Computed values

Q: What does optB88-vdW//r²SCAN+rVV10 give for the reaction GaCl3 → GaCl2* + Cl* at a full inhibitor layer of butanethiol (bound by BuSH → C4H9S* + ½ H2; 5.9 per nm²), less one molecule per cell, on clean (110) facet of Mo (A = 1.54 nm² per cell) (remark: not checked against measurements; the inhibitors move aside, over an unknown barrier; the top may be a constrained point on the way into the layer)?
A: The transition-state energy (relative to the separated reactants) is -1.01 eV.

Q: What does r²SCAN+rVV10 give for a gain peak (mostly the antisymmetric C-H stretch of CH3 bonded to Si; the higher in wavenumber of 2 such) in the infrared difference spectrum (after less before, reacting groups only, field normal to the surface, 20 cm-1 line width) of the step O-H* + SiMe3Cl → O-SiMe2Cl* + CH4 on SiO2(101) (α-cristobalite, 4.9 single silanols/nm²) (in-plane cell area of 1.6 nm²) (remark: not checked against measurements; the product may have lower forms)?
A: The infrared intensity gained (per cell, as that of one line of the same height) is 2.6 km/mol.